First-principles data

Formula; Symmetry; Case; Theory; Remark; Result
amorphous In-Zn-O with In:Zn = 1:5; -; "O atom (bonded to 4 Zn; 3.10 Å from the defect) at an O vacancy (charge 0; the missing O was bonded to 4 Zn; nearest metals Zn at 1.6 Å, Zn at 1.7 Å, Zn at 1.8 Å, Zn at 2.5 Å and In at 3.0 Å)"; r2SCAN meta-GGA; "such values missed their lab check; a learned potential made the glass; it may ionize in a larger cell"; "¹⁷O quadrupole coupling C_Q (eQV_zz/h) 3.59 MHz; η (EFG) 0.33"
2H-aluminum nitride; -; N–N complex (N_{i}–N_{i}), charge +1, spin 1/2, about C1 symmetry, nucleus: N with 1 N at 1.40 Å and 3 Al at 1.88 to 1.93 Å, 1.4 Å from the atom with the most spin; HSE06 hybrid DFT; -; "¹⁴N principal hyperfine coupling constant (smallest in magnitude) -3.32 MHz; ¹⁴N HFC principal value Aii (second largest in magnitude) -3.58 MHz; principal ¹⁴N hyperfine coupling constant of largest magnitude 7.21 MHz; core polarisation term of the ¹⁴N isotropic HFCC -2.70 MHz"
fluorinated β-phase Ga2O3(010) with 11.6 F per square nanometre; -; "ligand transfer F* + AlCl(CH3)2 → Cl* + AlF(CH3)2, which hands Cl to a top Ga atom (originally bonded to 3 F and 2 O; already with 1 Cl in place of as many F), 1.37 nm² cell"; ωB97M-V//r2SCAN+rVV10; "not checked against measurements; other bonds change too; the ligand ends on another atom; the surface is metastable, as it has a lower form"; reaction energy from the deepest bound state found to the separated products 2.33 eV
beta-Si3N4; P63/m; Al on Si's site next to interstitial H, net spin 0 μB at charge 0 and 1 μB at charge -1, in a metastable form at charge 0; DD-r2SCAN; "a lower electronic state was found; one charge is never the lowest (negative U); one vibration describes it poorly; such barriers missed their lab check, and real ones can be far lower"; classical thermal barrier for hole capture from the 1D configuration-coordinate model, starting charge state -1 0.02 eV
a-InGaZnO4 (6.9 OH/nm²); -; "band of the bend of OH bonded to Ga and In (the higher in wavenumber of 2 such; one mode per cell) at the reacting site before the step O-SiH3* + H2O → O-SiH2(OH)* + H2 (earlier: SiH3(NiPr2) binds at O-H and loses NiPr2 as HNiPr2), 1.2 nm² cell"; DFT (PBEsol); "such values missed their lab check in r2SCAN+rVV10; one small patch, and a learned potential made the glass"; harmonic vibrational wavenumber ν̃ 1064 cm^-1
dissociation of adsorbed H2O into adsorbed OH and H on Ru(10-15) with 1.8 preadsorbed ethylbenzene molecules per nm²; -; 1.69 nm² cell, PhEt: ethylbenzene; rev-vdW-DF2; "this method missed its lab check on clean surfaces' barriers; the clean surface's cell may differ in width"; ETS(covered) − ETS(clean), both relative to the gas phase 0.40 eV
the reaction SiH3N(CH3)2* → N(CH3)2* + SiH3* on Ni/Si-terminated NiSi(111) precovered with 1.9 (EtCp) per nm²; -; 1.54 nm² cell; rev-vdW-DF2; -; "transition-state N–Si bond length for the bond being broken 1.98 Å; imaginary frequency of the transition state (magnitude, rigid slab) 226 cm^-1; transition-state net Bader charge of the adsorbate -0.32 e; zero-point energy contribution to the forward activation barrier -0.03 eV"
water attack facilitated by H3PO4(aq) on the SiN_x model cluster Si(NHSiH3)2(NH2)-NHSiH3 with rupture of the Si–N bond; -; 3 further explicit waters, etchant at 1 mol/L, associative path; ωB97M-V/SMD//B3LYP-D4; "this method missed its lab check; the change with temperature is unreliable; another of the molecules may react from a side branch more easily; ωB97M-V's Si-N barriers are far below those from measured etch rates"; "Gibbs free energy barrier at 80 °C (largest rise from the reactants or any preceding minimum) 44.5 kJ/mol; log10(k_Eyring/s⁻¹) per bond at 80 °C with 1 mol/L etchant 6.3; Gibbs free energy barrier at 160 °C (largest rise from the reactants or any preceding minimum) 61.9 kJ/mol"
interstitial H near the interface of SiO2 on Si(111); -; 0.8 Å into the Si from interface 1, bonded to 2 Si at charge +1, bonded to 1 Si at charge -1; r2SCAN meta-GGA; "one site in one model; shallow levels aren't counted; its depth differs with its charge"; "equilibrium trap charge state with EF at Ev of Si 1 e; equilibrium defect charge for the Fermi level at EC of Si -1 e"
amorphous In-Ga-Zn-O (In:Ga:Zn = 1:4:1); -; "O atom (bonded to 3 Ga; 3.49 Å from the defect) at interstitial H (charge -1; as a hydroxyl; nearest metals Ga at 2.5 Å, Ga at 2.7 Å, In at 2.7 Å, In at 2.7 Å and Zn at 2.8 Å)"; r2SCAN meta-GGA; "not checked against measurements; a learned potential made the glass; metals trap two of the electrons, and in HSE06 such forms are almost never as stable as charge +1; includes a lasting rearrangement of the glass; without the cell's charged background, about 0.2 eV higher per unit of positive charge; with the core hole its sign may differ"; "initial-state ΔBE(O 1s) vs. the O mean in the defect-free film 0.59 eV; initial-state ΔBE(O 1s) vs. the same atom without the defect 0.02 eV"
a shorted capacitor of wurtzite Al0.67Sc0.33N (0001) between Mo(110) electrodes; -; 8 cation planes thick, ordered alloy with zigzag chains of the rarer cation, bcc Mo strained to fit the film, abrupt single-domain model, polarized from bottom to top, with one N vacancy in the outermost layer at the bottom interface, one per 83 Å², neutral cell, planes counted from the interface that the polarization points away from; r2SCAN+rVV10; not checked against measurements; "N(EF) in cation plane 1 0.050 per eV per cation; N(EF) in cation plane 2 0.0052 per eV per cation; N(EF) in cation plane 3 0.00068 per eV per cation; N(EF) in cation plane 4 0.00011 per eV per cation; N(EF) in cation plane 5 0.00028 per eV per cation; N(EF) in cation plane 6 0.0014 per eV per cation"
wurtzite ZnO with lanthanum substituted on 4.17% of cation sites and a compensating cation-vacancy concentration of 2.08% of cation sites; -; stress-free, one quasi-random Zn45La2O48 cell, uniform polarization reversal through the layered hexagonal structure; r2SCAN+rVV10; "this method missed its lab check; real films switch at far lower fields"; "intrinsic coercive field from max. dE/dP along the path, forward switching 17.6 MV/cm; intrinsic switching field from the maximum slope of the energy path, backward 19.1 MV/cm"
hydroxylated α-cristobalite SiO2(101) (single silanols, 4.9 OH/nm²); -; band of the O-H stretch of hydrogen-bonded OH bonded to Si (one mode per cell) at the reacting site after the step O-HfBr3* + NH3 → O-HfBr2(NH2)* + HBr (earlier: HfBr4 binds at O-H and loses Br as HBr), 1.6 nm² cell; r2SCAN+rVV10; "such values missed their lab check in r2SCAN+rVV10; the product may have lower forms; rough for a hydrogen-bonded group"; ν_anh (Morse estimate) 2813 cm^-1
protonolysis reaction Hf(OH)2I2(g) + H2O(g) → Hf(OH)3I(g) + HI(g); -; -; transition-state theory with Eckart tunneling on r2SCAN-D4//ωB97X-D3(BJ); the same calculation in ωB97M-V missed its lab check on rates; "log₁₀ of the rate coefficient in cm³ molecule⁻¹ s⁻¹ at 100 °C in the high-pressure limit -15.3; log₁₀ of the rate coefficient in cm³ molecule⁻¹ s⁻¹ at 200 °C in the high-pressure limit -14.9; log₁₀ of the rate coefficient in cm³ molecule⁻¹ s⁻¹ at 300 °C in the high-pressure limit -14.5; log₁₀ of the rate coefficient in cm³ molecule⁻¹ s⁻¹ at 400 °C in the high-pressure limit -14.3"
hafnium oxide (HfO2); Pca2_1; In at the Hf position (In_{Hf}), charge +1, spin 1, about C1 symmetry, nucleus: O with 3 Hf at 2.06 to 2.15 Å, 2.73 Å from the atom with the most spin; DD-PBE0 on HSE06 geometries; "a lower, rearranged state exists; the electron may be partly the host's own"; "¹⁷O Fermi contact term -2.94 MHz; anisotropic ¹⁷O hyperfine coupling constant b (A∥ = a + 2b) -4.14 MHz; ¹⁷O quadrupole coupling constant 1.01 MHz; Voronoi spin population of the atom 0.046 electrons"
reaction WBr* → W* + Br* on Si-terminated tetragonal WSi2(112) precovered with 14.5 Si per nm²; -; 1.24 nm² cell; optB88-vdW//rev-vdW-DF2; "the same calculation in rev-vdW-DF2 missed its lab check on clean surfaces' barriers; an adsorbed state may be short-lived; the barrier may be too high, as the path starts above the reactants' lowest state; the search may have missed a lower arrangement of the layer"; transition-state energy relative to the separately adsorbed products 0.74 eV
cubic Y2O3; Ia-3; Hf on Y's site next to Zr on Y's site, charge +1, spin 1/2, on the Y site with 6 O at a mean 2.28 Å and the Y site with 6 O at a mean 2.28 Å, about C1 symmetry, nucleus: Hf with 6 O at 2.09 to 2.13 Å, part of the defect, 4.04 Å from the atom with the most spin; DD-PBE0 on HSE06 geometries; -; Voronoi spin population of the atom 0.007 electrons
solid C10H16N2S4Te (SMILES S=C(S[Te]SC(=S)N1CCCC1)N1CCCC1); -; molecular crystal, space group P21/c, 4 formula units per primitive cell; rev-vdW-DF2; -; "average tellurium–sulfur bond length 2.582 Å; closest approach of tellurium and sulfur atoms in different molecules 3.47 Å; shortest intermolecular S···S distance 3.41 Å; closest approach of sulfur and hydrogen atoms in different molecules 2.76 Å"
reaction Al(CH3)2Cl* → Al(CH3)Cl* + CH3* on Al-terminated θ-CuAl2(001) precovered with 2.2 Me-amd per nm²; -; 1.83 nm² cell, Me-amd: N,N'-dimethylacetamidinate; optB88-vdW//rev-vdW-DF2; "the same calculation in rev-vdW-DF2 missed its lab check on clean surfaces' barriers; the layer rearranges into a lower form than its reference; the layer has a lower arrangement that the search missed; the barrier may be too high, as the path starts above the reactants' lowest state; counts from the reactant's rearranged layer; the top may be too high, as its layer is in a higher form than the reactant's"; transition-state energy relative to the adsorbed reactant 1.14 eV
amorphous Ga-Zn-O with Ga:Zn = 2:1; -; Ga atom (bonded to 5 O at 1.87 to 1.98 Å), defect-free, quenched sample 7; r2SCAN with semicore states; "such values missed their lab check; a learned potential made the glass"; quadrupole interaction constant C_Q of the ⁷¹Ga nucleus -8.2 MHz
Al-on-Si substitution near the SiO2/polar Al0.25Ga0.75N interfaces; -; 3.8 Å into the amorphous SiO2 from interface 2, the N face, (000-1), of Al0.25Ga0.75N against SiO2, at a site bonded to 4 O; HSE06 hybrid DFT; one site in one model; "total spin magnetic moment (q = 0) 1 μB; d(Al–O), shortest bond of the Al atom, q = 0 1.703 Å; net atomic charge on the Al atom from IAO population analysis, charge state 0 1.42 e; highest Hirshfeld atomic spin density, on O, q = 0 0.46 μB"
MgZnSe2; P-4m2; Cl at the Se position (Cl_{Se}), an ordered alloy; HSE06 hybrid DFT; this method missed its lab check; "highest stable defect charge state 1 e; lowest value of q among the stable charge states 0.00 e"
gas-phase ion-pair formation e⁻ + GaCpMe2 → GaCpMe⁺ + CH3⁻ + e⁻; -; -; CCSD(T)//ωB97X-D3(BJ); not checked against measurements; Eth (thermochemical, 0 K) 8.45 eV
(010)-oriented YF3 surface; -; reaction Y* + 3 F* + 2 PMe3(g) → Y vacancy + YF3(PMe3)2(g) at a top Y atom (originally bonded to 8 F), 1.66 nm² cell; HSE06-D3(BJ)//r2SCAN+rVV10; not checked against measurements; overall reaction energy per atom removed 3.85 eV
protonolysis reaction Ga(CH3)(OH)2(g) + H2O(g) → Ga(OH)3(g) + CH4(g); -; -; transition-state theory with Eckart tunneling on r2SCAN-D4//ωB97X-D3(BJ); the same calculation in ωB97M-V missed its lab check on rates; "log₁₀ of the rate coefficient in cm³ molecule⁻¹ s⁻¹ at 100 °C in the high-pressure limit -20.7; log₁₀ of the rate coefficient in cm³ molecule⁻¹ s⁻¹ at 200 °C in the high-pressure limit -19.2; log₁₀ of the rate coefficient in cm³ molecule⁻¹ s⁻¹ at 300 °C in the high-pressure limit -18.2; log₁₀ of the rate coefficient in cm³ molecule⁻¹ s⁻¹ at 400 °C in the high-pressure limit -17.4"
α-germanium; -; interstitial Co (Co_{i}), at the measured lattice, charge +1, spin 1, about Td symmetry, nucleus: Ge with 4 Ge at 2.45 to 2.49 Å and 1 Co at 2.53 Å, 2.53 Å from the atom with the most spin, mean of 4 alike; DD-PBE0 on HSE06 geometries; the isotropic part lacks core polarization; "isotropic hyperfine coupling A_iso of the ⁷³Ge nucleus -1.49 MHz; ⁷³Ge axial hyperfine parameter b (defined by A∥ = a + 2b) 0.60 MHz"
Ga dangling bond (backed by three N) with Mg in place of the Ga near the interface of Al2O3 on Al0.25Ga0.75N(0001); -; 0.8 Å into the Al0.25Ga0.75N from interface 1, the Ga face, (0001), of Al0.25Ga0.75N against Al2O3; HSE06 hybrid DFT; "one site in one model; a hybrid's energy for a metal is a doubtful reference; not checked against measurements"; passivation reaction energy (negative if exothermic) exchanging atoms with hcp Mg and α-Ga (Fermi level at mid-gap of Al0.25Ga0.75N) -0.77 eV
zinc-blende ZnS; -; interstitial Si (Si_{i}); r2SCAN with HSE06 band edges; "a lower state may be missing; the guest may have taken a host atom's site; the host's gap may be too narrow"; "E(+2/0) - E_VBM 1.81 eV; E_CBM - E(+2/0) 1.56 eV"
rutile MgF2; P42/mnm; vanadium (V, which isn't a vacancy) on Mg's site, in the growth that favours it most, with chemical potentials relative to the elements of 0 eV for V and -2.34 eV for Mg; r2SCAN with HSE06 band edges; "the defect may not keep this charge in a larger cell; not checked against measurements"; formation energy at the VBM for charge state -1 10.25 eV
diamond cubic silicon; -; Bi–Bi complex (Bi_{Si}–Bi_{Si}), net spin 1 μB at charge +1 and 0 μB at charge 0; DD-r2SCAN; "one charge is never the lowest (negative U); it has rearranged away from the named sites; the pair isn't bound at some charges; one vibration describes it poorly; from an extrapolated curve; such values missed their lab check"; SHR in charge state 0, from the geometry of charge state +1 36
antipolar orthorhombic (Pbca) ZrO2 with N on 1.56% of the anion sites and H on 1.56% of the anion sites; -; stress-free, Zr32O62NH cell; r2SCAN+rVV10; -; cell volume divided by the number of cation sites 33.69 Å3
cubic gallium arsenide; -; As–C complex (As_{Ga}–C_{As}), charge 0, C3v symmetry, local vibrational mode: the 2nd highest of 2; r2SCAN meta-GGA; -; harmonic vibrational frequency shift on substituting ¹³C for the defect's ¹²C -16.2 cm^-1